Computed values

BaCa3Si2O8 in No. 11 | r2SCAN | formation energy from the elements: -3.27 eV per atom
PbLu2TiO6 in No. 11 | r2SCAN | formation energy from the elements: -3.19 eV per atom
Sr2Th3Pa2O13 in No. 166 | DD-r2SCANH with spin-orbit coupling | calculated VBM–CBM gap: 4.57 eV
Li4ScRhSn2 in No. 160 | r2SCAN | cell volume per atom: 17.1 A^3/atom
Ca3Os2Ga2Si4 in Immm | r2SCAN | rigidity modulus: 58 GPa | Young modulus: 145 GPa
CdI2-type vanadous chloride in No. 164 | r2SCAN+U | formation energy from the elements: -1.62 eV per atom; vs experimental value: formation enthalpy = -452 kJ/mol (298 K)
Cs2AgAuF6 in No. 123 | r2SCAN+rVV10 | cell volume per atom: 17.6 A^3/atom
EuH2S2 in No. 11 | r2SCAN+rVV10 | maximum local magnetic moment: 6.79 μB | magnetization: 0.87 T | E(lowest non-FM order) − E(FM): 2 meV per magnetic atom
KAu3Se2 in P-3m1, compare: mixture | RPBE | GGA-RPBE atomic volume: 35.86 A^3/atom | RPBE enthalpy of formation ΔHf at 0 K: -0.489 eV per atom
InOsO4 in P21212 | r2SCAN | calculated direct band gap: 0.34 eV
Ba3BiN in P63/mmc | r2SCAN | volumetric mass density: 6.13 g cm⁻³ | energy above the lowest-energy combination of other phases: -148 meV/atom | atomization energy per atom: 3.68 eV per atom
MgBeScF7 in No. 146 | HSE06 | cell volume per atom: 18.3 A^3/atom
Pd5Ag2ZnSn2 in No. 166 | r2SCAN | bulk modulus B: 139 GPa
AgInOCl2 in No. 63 | r2SCAN+rVV10 | volumetric mass density: 5.14 g cm⁻³ | energy above the lowest-energy combination of other phases: 23 meV/atom | atomization energy per atom: 3.53 eV per atom
MgZn3Te4 in No. 31 | r2SCAN+rVV10 | net spin moment: 0.00 μB per atom
LiHg in No. 225 | r2SCAN | net spin moment: 0.00 μB per atom